First-principles data

Crystal	Space group	Case	Theory	Remark	Formation enthalpy [eV]
In7GaTe2Se6	P3m1	Ga_Se[0] center (site 6 of 6), 48-atom cell, from the pure elements	LDA	doubtful: it includes the strain energy of another functional's geometry	2.78
NbW2MoSe8	Cm	neutral Nb-on-W antisite (site 2 of 2), 24-atom cell, from the pure elements	HSE06+D3(BJ)	doubtful: it includes the strain energy of another functional's geometry	-1.03
Mo2Zn9Al3	P-3m1	Al_Mo[0] center, 42-atom cell, from the pure elements	r2SCAN	-	2.12
Ti6PtGe2	P-62m	Ti_Ge[0] center, 27-atom cell, from the pure elements	PBEsol	-	2.36
Ti2CoNiSi2	Pmc2_1	Ni_Ti[0] center (next to 4 Co, 2 Ni and 5 Si), 24-atom cell, from the pure elements	r2SCAN	-	1.91
K2NaInBr4	P2/m	V_Na[0] center, 32-atom cell, from the pure elements	PBEsol	-	2.90
Ti2PdN	P6_3/mmc	V_N[0] center, 32-atom cell, from the pure elements	r2SCAN	-	4.29
Al6As5Sb	Pmm2	V_Al[0] center (site 3 of 4), 72-atom cell, from the pure elements	r2SCAN+D3(BJ)	doubtful	4.45
In3Al3PSb5	P3m1	P_Sb[0] center (site 2 of 5), 36-atom cell, from the pure elements	r2SCAN	-	-0.25
palladium silicide	P4/nmm	Pd_Si[0] center, 24-atom cell, Si-rich	PET-OMat-S (machine-learned potential)	-	3.24
Ba2BiNbO6	R3	V_Ba[0] center (site 1 of 2), 30-atom cell, from the pure elements	LDA	doubtful: it includes the strain energy of another functional's geometry	7.40
YCrO4F	C2/m	V_Cr[0] center, 28-atom cell, from the pure elements	LDA	doubtful: it includes the strain energy of another functional's geometry	10.22
Ga6P2AsSb3	P1	V_Ga[0] center (site 6 of 6), 24-atom cell, from the pure elements	PBEsol	doubtful	2.00
Hg7Se3Te4	Cm	neutral Hg vacancy (site 4 of 7), 42-atom cell, from the pure elements	PBEsol	-	1.37
Sr4SbTe3	Pm-3m	V_Sr[0] center (next to 6 Te), 32-atom cell, from the pure elements	PET-OMAD-S (machine-learned potential)	-	5.72
BaCu2S2	Pnma	neutral S vacancy (site 2 of 2), 40-atom cell, from the pure elements	r2SCAN+D4	-	3.65